compound	case	functional	remark	result
W (110), bare	reaction [C2H5O]* + Ru(EtCp)2 → EtCp* + [C2H5O]Ru(EtCp) (Ru(EtCp)2 = bis(ethylcyclopentadienyl)ruthenium) at a full inhibitor layer of ethanol (bound by EtOH → C2H5O* + ½ H2; 6.7 per nm²), less one molecule per cell,, 1.48 nm² cell, gas at 10 Pa	transition-state theory on r²SCAN+rVV10	not checked against measurements; an inhibitor lifts off the surface, over an unknown barrier; from a constrained structure, not a true saddle; includes a rearrangement of the surface; the reference layer relaxed to a lower form; the top may be a constrained point on the way into the layer; with estimated vibrations	log10 of the prefactor of the reaction from the adsorbed state in s⁻¹ (250 °C) 12.6; log10 of the rate constant of the reaction from the adsorbed state in s⁻¹ (250 °C) -15.2
amorphous HfO₂ film surface with an areal OH density of 6.7/nm²	reaction Ru(cymene)(chd) → Ru(cymene)* + chd (Ru(cymene)(chd) = (1,3-cyclohexadiene)(p-cymene)ruthenium), 1.19 nm² cell, gas at 10 Pa	transition-state theory on r²SCAN+rVV10	this method missed its lab check on sticking probabilities; a lower path may exist; crowded by its periodic images; one patch of a glass that a learned potential made; with estimated vibrations	log10 of the prefactor of the reaction from the adsorbed state in s⁻¹ (250 °C) 11.9; log10 of the rate constant of the reaction from the adsorbed state in s⁻¹ (250 °C) -19.4
alpha-cristobalite SiO₂(101) with 4.9 surface Si-H sites/nm²	reaction Si-H* + MoCl5 → Si-MoCl4* + HCl, 1.63 nm² cell, gas at 10 Pa	transition-state theory on r²SCAN+rVV10	this method missed its lab check on sticking probabilities; with estimated vibrations	log10 of the prefactor of the reaction from the adsorbed state in s⁻¹ (250 °C) 11.9; log10 of the rate constant of the reaction from the adsorbed state in s⁻¹ (250 °C) 0.2
amorphous Al₂O₃ film surface with an areal OH density of 7.2/nm²	reaction O-H* + MoO2Cl2 → O-MoO2Cl* + HCl at a full inhibitor layer of butyltrihydroxysilane (bound by Si(nBu)(OH)3 + OH* → SiC4H11O3* + H2O; 3.6 per nm²), 1.11 nm² cell, gas at 10 Pa	transition-state theory on r²SCAN+rVV10	not checked against measurements; from a constrained structure, not a true saddle; one patch of a glass that a learned potential made; the slab has a lower form; with estimated vibrations	log10 of the prefactor of the reaction from the adsorbed state in s⁻¹ (400 °C) 13.2; log10 of the rate constant of the reaction from the adsorbed state in s⁻¹ (400 °C) 4.7